Simulation summary

1. carbon (C) [No. 227], C–Sn defect pair (C$_{i}$–Sn$_{C}$), charge +1, Cs symmetry: HSE06 at r²SCAN's lattice (remark: the defect has a further local mode, which wasn't calculated) ⟨d(C–C)⟩ over 2 C neighbors of the defect C 1.324 Å